Simulation summary

With HSE06 hybrid DFT, we obtain for a (100) slab of orthorhombic SrLa₃MgAlO₈ in Amm2 (top layer half a plane of O, then SrLaAlO₂, from the bulk band edges) an ionization potential of 6.48 eV.
Calculations on a (110) slab of cubic Be₃N₂ in Ia3̄ (top layer Be₂N, then Be₂N₂, from the bulk band edges) with r2SCAN meta-GGA yield an ionization potential of 5.37 eV.
Calculations on the (010) surface of Cu2CdSnTe3Se in Cm (ending in CdSnTeSe over Cu, from the bulk band edges) with HSE06 hybrid DFT yield an ionization potential of 5.29 eV.
With r²SCAN+rVV10, we obtain for the (1-11) surface of C16H12NiO12 in P-1 (ending in H2O (out of H2O2) over half a plane of H, O (out of H2O2) and H2O, from the bulk band edges) an ionization potential of 5.68 eV.
With r²SCAN+rVV10, we obtain for a (110) slab of tetragonal BaAl₂Te₄ in P4/nbm (top layer half a plane of Ba, then Te, from the bulk band edges) an ionization potential of 4.06 eV.
With HSE06 hybrid DFT, we obtain for a (001) slab of triclinic C₆H₃B₃F₉K₃ in P1̄ (top layer F, then F and B, from the bulk band edges) an ionization potential of 7.33 eV.
Calculations on a (102̄) slab of monoclinic MnSb₂S₄ in C2/m (top layer S, then S, S and Sb, from the bulk band edges) with r²SCAN+rVV10 yield an ionization potential of 5.34 eV.
Calculations on a (011) slab of orthorhombic TaVO₅ in Pnma (top layer O, then half a plane of O and V, from the bulk band edges) with HSE06 hybrid DFT yield an ionization potential of 10.16 eV.
With HSE06 hybrid DFT, we obtain for the (0001) surface of Ge2Sb2Se5 in P-3m1 (ending in Se over Sb, from the bulk band edges) an ionization potential of 4.96 eV.
With r2SCAN meta-GGA, we obtain for a (101) slab of tetragonal Hg₂SnSiP₄ in I4̄ (top layer half a plane of P, then Hg, P and Sn, from the bulk band edges) an ionization potential of 4.87 eV.
With HSE06 hybrid DFT, we obtain for a (112̄) slab of monoclinic BaMg₂Si₂O₇ in C2/c (top layer Ba, then BaO and 4 O, from the bulk band edges) an ionization potential of 7.11 eV.
With HSE06 hybrid DFT, we obtain for a (0001) slab of hexagonal elpasolite Cs₂NaAlF₆ in R3̄m (top layer half a plane of Na, then Cs, from the bulk band edges) an ionization potential of 7.65 eV.
Calculations on the (101) surface of BaSr3Ti4O12 in P4/mmm (ending in O (out of TiO2) over Sr (out of SrO), O (out of TiO2), Sr (out of SrO), TiO2 and SrO, from the bulk band edges) with r2SCAN meta-GGA yield an ionization potential of 4.41 eV.
Calculations on a (101) slab of tetragonal CaTiO₃ perovskite (top layer half a plane of CaO, then O, from the bulk band edges) with HSE06 hybrid DFT yield an ionization potential of 7.56 eV.
Calculations on a (111) slab of B1 CsH (top layer half a plane of H, then Cs, from the bulk band edges) with r²SCAN+rVV10 yield an ionization potential of 4.29 eV.
Calculations on the (010) surface of Ca2ScRuO6 in P21/c (ending in O over O and Ca, from the bulk band edges) with r2SCAN meta-GGA yield an ionization potential of 5.89 eV.
With r2SCAN meta-GGA, we obtain for a (001) slab of monoclinic In₂Si₂O₇ in C2/m (top layer half a plane of In, then 2 O, from the bulk band edges) an ionization potential of 8.14 eV.
Calculations on a (112̄0) slab of rhombohedral NaBS₂ in R3̄c (top layer Na₂S, then S, from the bulk band edges) with HSE06 hybrid DFT yield an ionization potential of 5.08 eV.
Calculations on the (011) surface of LiB13C2 in Imma (ending in Li over 2 B, from the bulk band edges) with r2SCAN meta-GGA yield an ionization potential of 5.58 eV.
With r²SCAN+rVV10, we obtain for a (012) slab of beta-GeSe₂ (top layer Se (out of GeSe), then Ge, 2 Se (out of GeSe₃), 2 Se, Se, 2 Ge, GeSe (out of GeSe₃), Se, GeSe₂, Ge (out of GeSe) and Se, from the bulk band edges) an ionization potential of 5.94 eV.
With HSE06 hybrid DFT, we obtain for a (012) slab of triclinic Cs₂In₂(Te₄O₁₀)(TeO₃)₂ in P1̄ (top layer O, then half a plane of Te and Cs, from the bulk band edges) an ionization potential of 6.65 eV.
With HSE06 hybrid DFT, we obtain for a (001) slab of monoclinic RbMnP₂O₇ in P2₁/c (top layer half a plane of O, then O, Rb, P, PO, O, Mn₂O₆, O, PO, P, Rb, O and 2 O, from the bulk band edges) an ionization potential of 8.18 eV.
With HSE06 hybrid DFT, we obtain for a (101) slab of tetragonal CsAuI₃ perovskite in I4/mmm (top layer half a plane of Au, then I, from the bulk band edges) an ionization potential of 5.92 eV.
Calculations on a (001) slab of monoclinic SrYScTe₄ in P2/m (top layer half a plane of Sr, then 2 Te, from the bulk band edges) with r²SCAN+rVV10 yield an ionization potential of 2.59 eV.